Q: What does r2SCAN give for tetragonal Ag₄AlZn₃ (I4/mmm)?
A: The average interband contribution to Im(ε) in the 800–2500 nm range is 13.

Q: What does r2SCAN give for rhombohedral Co₃Hf₂Ir (R3̄m)?
A: The average interband contribution to Im(ε) in the 800–2500 nm range is 46.

Q: What does r2SCAN give for hexagonal Al₃Ge₂NiY₃ (P6̄2m)?
A: The average interband contribution to Im(ε) in the 800–2500 nm range is 16.

Task: estimate the r2SCAN result for tetragonal AuGa₂Rh₃ (P4/mmm).
Answer: average interband contribution to Im(ε) in the 800–2500 nm range 28

Q: What does r2SCAN give for Pd3Cu2In (Cmmm)?
A: The average interband contribution to Im(ε) in the 800–2500 nm range is 22.

Q: What does r2SCAN give for monoclinic C₃V₂Zr₂ (C2/m)?
A: The average interband contribution to Im(ε) in the 800–2500 nm range is 32.

Q: What does r2SCAN give for tetragonal BaLaMg₂Rh (P4/mmm)?
A: The average interband contribution to Im(ε) in the 800–2500 nm range is 14.

Task: estimate the r²SCAN+rVV10 result for monoclinic Ir₂SnTe₆ (C2/m).
Answer: average interband contribution to Im(ε) in the 800–2500 nm range 19

Task: estimate the r2SCAN result for Pd5PtSb2 (Pbam).
Answer: average interband contribution to Im(ε) in the 800–2500 nm range 19

Task: estimate the r2SCAN result for PdPtB (Pmn21).
Answer: average interband contribution to Im(ε) in the 800–2500 nm range 12

Q: What does r2SCAN give for hexagonal BIr₃Mg (P6̄2m)?
A: The average interband contribution to Im(ε) in the 800–2500 nm range is 43.

Task: estimate the r2SCAN result for tetragonal InZr (I4₁/amd).
Answer: average interband contribution to Im(ε) in the 800–2500 nm range 31

Task: estimate the r2SCAN result for orthorhombic PdSnY (Pnma).
Answer: average interband contribution to Im(ε) in the 800–2500 nm range 18

Q: What does r2SCAN give for orthorhombic AgGeY₂ (Amm2)?
A: The average interband contribution to Im(ε) in the 800–2500 nm range is 23.

Task: estimate the r2SCAN result for tetragonal As₂Ge₂TaTi (P4mm).
Answer: average interband contribution to Im(ε) in the 800–2500 nm range 18

Q: What does r2SCAN give for B1 HfN?
A: The average interband contribution to Im(ε) in the 800–2500 nm range is 1.5.

Task: estimate the r2SCAN result for tetragonal Ga₄Rh₅Ti (P4/mmm).
Answer: average interband contribution to Im(ε) in the 800–2500 nm range 33

Task: estimate the r2SCAN result for Sc3PTe2 (C2/c).
Answer: average interband contribution to Im(ε) in the 800–2500 nm range 13

Q: What does r2SCAN give for cubic H₂Ho (Fm3̄m)?
A: The average interband contribution to Im(ε) in the 800–2500 nm range is 0.00.

Task: estimate the r2SCAN result for cubic N₄Ta₃Ti (Pm3̄m).
Answer: average interband contribution to Im(ε) in the 800–2500 nm range 9.7

Task: estimate the r2SCAN result for tetragonal AlMgRh₄Sc₂ (P4/mmm).
Answer: average interband contribution to Im(ε) in the 800–2500 nm range 41

Q: What does r2SCAN give for LaMg2Ga4 (Immm)?
A: The average interband contribution to Im(ε) in the 800–2500 nm range is 25.

Q: What does r2SCAN give for La2NiGa3 (Fmmm)?
A: The average interband contribution to Im(ε) in the 800–2500 nm range is 36.

Task: estimate the r2SCAN result for monoclinic CSi₂W₂Y₂ (C2/m).
Answer: average interband contribution to Im(ε) in the 800–2500 nm range 28

Q: What does r2SCAN give for Cu2Au5Zn (I4/mmm)?
A: The average interband contribution to Im(ε) in the 800–2500 nm range is 22.

Task: estimate the r2SCAN result for orthorhombic InRhZr (Pnma).
Answer: average interband contribution to Im(ε) in the 800–2500 nm range 37

Task: estimate the r2SCAN result for tetragonal MnTa₂V (P4/mmm).
Answer: average interband contribution to Im(ε) in the 800–2500 nm range 37

Q: What does r2SCAN give for FeCo5Al4 (P4/mmm)?
A: The average interband contribution to Im(ε) in the 800–2500 nm range is 30.

Q: What does r2SCAN give for tetragonal AlBa₂Ga₃Zn₄ (P4̄m2)?
A: The average interband contribution to Im(ε) in the 800–2500 nm range is 22.

Task: estimate the r2SCAN result for ScHfCo2Al4 (Amm2).
Answer: average interband contribution to Im(ε) in the 800–2500 nm range 31

Task: estimate the r²SCAN+rVV10 result for monoclinic AsInTe₂Y₄ (P2/m).
Answer: average interband contribution to Im(ε) in the 800–2500 nm range 19

Task: estimate the r2SCAN result for Co4ZnGe6 (I-42m).
Answer: average interband contribution to Im(ε) in the 800–2500 nm range 21